| Formula | Symmetry | experiment | Functional | Calculated largest gap near EF [eV] | Calculated energy of the lowest unoccupied state relative to the highest occupied state [eV] |
|---|---|---|---|---|---|
| ZrSn3O8 | Immm | - | GGA-PBEsol | 1.697 | 1.697 |
| 2H-tungsten diselenide | - | band gap 1.2 eV (n-type) | HSE06@PBE | 1.313 | 1.313 |